Computed values

Compound & Case & Method & Remark & Result \\
\hline
orthorhombic Hf0.5Zr0.5O2 capacitor with W(001) electrodes & O atom (bonded to 2 W at 2.05 to 2.18 Å and 2 Hf at 2.14 to 2.21 Å; 3.9 Å from the defect's centre; 1.6 Å into the orthorhombic Hf0.5Zr0.5O2 from the electrode's outer plane that the polarization points towards) at F on O's site (2.1 Å into the orthorhombic Hf0.5Zr0.5O2 from the electrode's outer plane that the polarization points towards) in a stack & LAK ΔSCF on r2SCAN geometries & atoms' shifts narrowly missed their lab check; one small model of the interface; the shift's zero is unsure by a few tenths of an eV & O 1s XPS shift relative to the mean line of pristine orthorhombic-phase Hf0.5Zr0.5O2, 3 to 5.5 Å from the metal -0.03 eV \\
amorphous Ga-Zn oxide (Ga:Zn = 1:1) & O atom (neighbours Ga at 1.86 Å (which has 5 O), Ga at 1.88 Å (4 O), Zn at 2.03 Å (5 O); 3.64 Å from the defect) at interstitial H (charge -1; as H on metal; nearest metals Zn at 1.6 Å, Zn at 1.8 Å, Ga at 3.1 Å, Ga at 3.2 Å and Zn at 3.3 Å) & LAK ΔSCF on r2SCAN geometries & not checked against measurements; a learned potential made the glass; usually not the lowest form at this charge; without the cell's charged background, about 0.2 eV higher per unit of positive charge & EB(O 1s) − ⟨EB(O 1s, defect-free film)⟩ -0.68 eV \\